CrMoB4 (P6_3mc, #186) was studied in r²SCAN, where its density equals 6.26 g/cm³, its cohesive energy equals 6.03 eV/atom and its states at Fermi level equals 0.296 per eV per atom.